Simulation summary

| crystal | symmetry | system | theory | remark | result |
|---|---|---|---|---|---|
| yttrium monoxide(101̄4) surface | R3̄m | - | DFT-r2SCAN | - | surface energy σ 1.06 J/m2 |
| orthorhombic calcium hafnate | Pnma | temperature: 300, mass of: Hf, mass: 47.9 | Boltzmann equation in r2SCAN, with Hf's mass set to 47.9 | - | share of κ_lat due to interband phonon tunnelling at 300 K (r2SCAN, Boltzmann equation, mass substitution on one element) 12.93 %; r2SCAN BTE 4ph share of heat-carrying phonon scattering at T = 300 K with mass substitution on one element 14.8 %; mean free path above which phonons carry half of the heat at 300 K (Boltzmann transport equation, r²SCAN, altered mass for one element) 18.4 nm; r2SCAN phonon thermal conductivity in the a direction at 300 K from Boltzmann transport theory with one element's mass artificially altered 5.54 W/m-K; κ_L along b at 300 K (r2SCAN, phonon BTE, modified mass for one element) 6.60 W/m-K; r²SCAN Boltzmann transport lattice thermal conductivity κ_lat along c at 300 K with an artificial mass for one element 6.38 W/m-K |
| MAX-phase Ti₂GeC | - | - | first-order quasi-harmonic phonons in HSE06 (with r2SCAN's k-mesh correction) | - | vibrationally corrected HSE06 volume V at T = 300 K 13.24 A^3/atom; HSE06 share of the thermal expansion from γ > 0 modes offset by γ < 0 modes at 300 K 0.00 % |
| AlMgCsF₆ | Imma | - | an optimally tuned hybrid (PBE-based) | - | short-range HFX fraction α_SR (tuned) 47.3 %; spread of the Wannier function used for tuning 0.58 Å² |
| MnMgSe₂ | P4̄m2 | - | DFT-HSE06 | - | theoretical direct gap E_g^dir 3.46 eV |
| In₅AgTe₈ | P4̄2m | - | DFT-r2SCAN | - | density 5.61 g cm⁻³; formation energy ΔE_cp relative to the most competing phases -3 meV per atom; cohesive energy 2.79 eV atom⁻¹ |
| Zn₂HgMgS₄ | I4̄2m | - | DFT-r2SCAN | - | net magnetization 0.00 Bohr magnetons per atom |
| Zr₃P | P4₂/n | - | DFT-r2SCAN | - | bulk modulus K 129 GPa |
| thulium tantalate | P2/c | - | r2SCAN+rVV10 | - | cell volume per atom 11.8 A^3/atom |
| thallium hexafluoroantimonate | R3̄m | - | r2SCAN+rVV10 | - | elastic shear modulus 9 GPa; Young's modulus (Y) 24 GPa |
| dolomite-type BaTi(BO3)2 | R-3 | (0001) surface | DFT-r2SCAN | - | surface energy σ 0.70 J/m2 |
| Fe3C | P6322 | (11-22) surface | DFT-r2SCAN | - | surface energy σ 2.25 J/m2 |
| PbGe₃ | P4̄m2 | - | r2SCAN+rVV10 | - | cell volume per atom 26.7 A^3/atom |
| V8Be | I4/mmm | - | DFT-r2SCAN | - | cell volume per atom 12.8 A^3/atom |
| AuRh₃Ca₂ | R3̄m | start: r²SCAN | G0W0@r2SCAN | - | excited-electron lifetime at 2 eV from one-shot GW 6.6 fs; mean free path for inelastic scattering of 2 eV electrons at the G0W0 level 3.0 nm; inelastic lifetime τ of 2 eV holes in the G0W0 approximation 2.5 fs; G0W0 hole inelastic mean free path at 2 eV 0.74 nm; mean free path for inelastic scattering of 5 eV electrons at the G0W0 level 1.0 nm |
| KNi2Ga9 | P6/mmm | (10-10) surface, no spin | DFT-r2SCAN | - | work function Φ 3.52 eV |
| Hf₃MgN₄ | Pm3̄m | wavelength: 633, thickness: 10 | DFT-PBEsol | - | smallest principal plasma frequency ħω_p 6.64 eV; intermediate principal plasma energy normalized to the largest 1; width of the transparency window above the lowest plasmon 0.00 eV; R at 633 nm 48 %; plasmonic figure of merit −ε′/ε″ at 633 nm 0.63; lightness index L* 73 |
| MnPd15Au4 | P4/mmm | - | DFT-r2SCAN | - | cell volume per atom 15.4 A^3/atom |
| gamma-iron oxyhydroxide | Cmcm | - | r2SCAN+U | - | elastic shear modulus 72 GPa; Young's modulus (Y) 189 GPa |
| Ge₂SbTe₄ | C2/m | - | r2SCAN+rVV10, for the best-conducting or the mean polarisation | above a zero of ε1 at 0.62 eV that is too damped to count | lowest plasmon excitation energy (polarization-averaged or polarized along the best-conducting direction) 16.40 eV |
| Bi₂RuGd₆ | P6̄2m | - | DFT-r2SCAN | - | cell volume per atom 28.6 A^3/atom |
| Hg3BeS4 | I-42m | - | r2SCAN+rVV10 | - | cell volume per atom 22.1 A^3/atom |
| HgNa₂GeTe₄(301) surface | I4̄ | - | DFT-r2SCAN | perhaps lowered by a distortion | surface energy σ 0.20 J/m2 |
| ZnCdSeS | R3m | - | r2SCAN+rVV10 | - | largest principal value of the r2SCAN BTE lattice thermal conductivity tensor at 300 K 5.34 W/m-K |